DFT results

* Ba2LaNbO6 [#12], Cl substituting for O (3-fold site), on 1 of 18 sublattice sites: DFT-PBE substitution energy 3.32 eV
* orthorhombic dibarium silicate: revPBE+D3(BJ) calculated widest gap near the Fermi level 5.039 eV, calculated gap between filled and empty levels 5.039 eV
* Cd2TiSnO6 [#146]: DFT-PBE volume 13.1 Å³ per atom
* Al2GaP2As [#156]: DFT-PBEsol calculated band gap 1.32 eV